{"compound": "Co7Al", "space_group": "Fm-3m", "method": "PET-OMat-S (machine-learned potential)", "lowest optical-branch frequency at the BZ center (negative for an imaginary mode) [cm-1]": 92.61}